Simulation summary

Crystal, Symmetry, Case, Method, Remark, net spin moment [μB/atom], experiment
CoNi₄Cu₅, P-6m2, under biaxial strain of -1.5% in the (0001) plane, PBEsol, -, 0.16, -
Cr₂SO₆, P4₂/mnm, -, r²SCAN, -, 0.00, -
MnCdO2, P4/mmm, on the lattice of MgCdO2, RPBE, -, 1.24, -
AgCoNbO₄, P4₃22, -, PBE+U, -, 0.00, -
MnRuAs, P-62m, -, r²SCAN, -, 1.35, saturation moment per atom = 1.3 μB (Fe2P type)
TmLi₂In, Fm-3m, lattice parameters set to TmAu₂In values, PBE+U, -, 0.38, -
PtCuNi, F-43m, -, PBEsol, -, 0.32, -
Cu₂FeSnSe₄, Fmm2, under biaxial strain of -2.4% in the (100) plane, PBE, -, 0.00, -
Fe₃PtNi₂, C2/m, under biaxial strain of +3% in the (001) plane, WC, -, 1.64, -
VTaO₂Se₂, Cmmm, -, r²SCAN, -, 0.00, -
Zn₂FeO₆, -, free-standing 2D crystal, PBEsol, doubtful, 0.00, -
Sr₂RuNbO₆, I4/m, under biaxial strain of +1.6% in the (001) plane, revPBE, -, 0.10, -
MnCoNi, P3m1, -, r²SCAN, -, 2.03, -
Fe₇Co, Im-3m, under biaxial strain of +2% in the (001) plane, AM05, -, 2.34, -
Mn₂NiCuSb₂, R3m, -, r²SCAN, -, 1.50, -
bcc Fe, -, -, PBE, -, 2.22, saturation moment per atom = 2.2 μB (bcc)
spinel FeCr2S4, Fd-3m, at 10 GPa, PBE, -, 0.29, "FeCr2S4 (spinel, Fd-3m) at ambient pressure: saturation moment per atom = 0.214 μB"
orthorhombic LaCrO₃, -, -, PBE+U, -, 0.00, -
TiVO₄, P2₁/m, uniaxially strained by -3% along [010], PBE+U, -, 0.17, -
TiRhNi2, P63/mmc, -, PBE, -, 0.00, -
Sr₃ZrRhO₇, I4mm, -, PBEsol, -, 0.09, -
LiCuMnF₄, Imma, -, r²SCAN, -, 0.71, -
CoNi₃, R-3m, uniaxially strained by -1.5% along [0001], PBEsol, -, 0.88, "unstrained CoNi3 (Fm-3m): saturation moment per atom = 0.9 μB (extrapolated to 0 K and infinite field, magnetic induction)"
Mn₄AuZn₃, P4/mmm, uniaxially strained by -1% along [100], PBE, -, 1.74, -